crystal  symmetry  functional  result  experimental value
BaZrSi3O9  P-6c2  r2SCAN  net magnetic moment μ 0.00 μB per atom  -
SrAgGe  Pnma, #62  PBE  cell volume per atom 24.6 A^3/atom  -
Si:Ga,As grown at 1200 °C with [Ga] = 10^19.84 cm⁻³ and [As] = 10^19.6 cm⁻³  -  VASP (PBEsol)  base-10 logarithm of the hole concentration per cm³ 19.47; base-10 logarithm of the equilibrium solubility in cm⁻³ 20.41; solute supersaturation Δμ -0.204 eV  -
TiAl3-type TaNi$_{3}$  -  r2SCAN  ΔH$_{f}$ -0.34 eV per atom  -
Y$_{2}$ZrNi$_{2}$  R$\bar{3}$, #148  r2SCAN  D$_{calc}$ 6.12 g cm⁻³; ΔE vs. competing phases 59 meV/atom; atomization energy per atom 4.93 eV per atom; DOS at the Fermi level 1.06 per eV per atom  -
Na$_{4}$MgHgF$_{8}$  P2/m, #10  r2SCAN+rVV10  computed energy band gap 3.26 eV  -
Si: the Si(001) surface with 1 Al and 3 N added, structure 550f35  -  Ours   (PBEsol)  energy relative to the initial configuration -3.27 eV  -
Ba in 30 nm of Ga23In13N36  -  VASP (HSE06 on PBE+U geometries)  trap energy measured from the top of the valence band 1.027 eV; nonradiative electron capture barrier 0.112 eV; base-10 logarithm of the SRH lifetime τ$_{SRH}$ -8.61 s; IQE (1000 A/cm²) 11.4 %  -
cinnabar HgTe(10$\bar{1}$0) surface  -  HSE06, with the vacuum from r2SCAN+rVV10  HSE06 ionization potential 5.14 eV; depth of the HSE06 conduction band minimum below the vacuum level 4.09 eV  HgTe (F-43m): ionisation energy = 5.5 eV (photoelectric threshold), electron affinity = 5.5 eV
SiC: 4H-SiC with 2 N added and 3 C removed, in charge state +2, structure 82772c  -  Ours   (PBEsol)  energy relative to the initial configuration -0.41 eV  -
CsRb$_{2}$BN$_{2}$  Cmcm, #63  r2SCAN+rVV10  D$_{calc}$ 4.10 g cm⁻³; atomization energy per atom 3.61 eV per atom  -
monoclinic MgWO$_{4}$  -  rev-vdW-DF2  D$_{calc}$ 6.80 g cm⁻³; ΔE vs. competing phases -100 meV/atom  density = 6.89 g/cm³
Cs$_{2}$Cu$_{4}$O$_{3}$  C2/m, #12  r2SCAN+rVV10  ΔH$_{f}$ -0.88 eV per atom  -
LaAcTh$_{4}$  P$\bar{3}$m1, #164  r2SCAN+rVV10  net magnetic moment μ 0.00 μB per atom  -
Y$_{2}$ThTe$_{3}$  Immm, #71  r2SCAN+rVV10  net magnetic moment μ 0.00 μB per atom  -
CsPd$_{2}$Pb  P4/nmm, #129  r2SCAN+rVV10  D$_{calc}$ 6.94 g cm⁻³; ΔE vs. competing phases 258 meV/atom; atomization energy per atom 3.22 eV per atom; DOS at the Fermi level 1.01 per eV per atom  -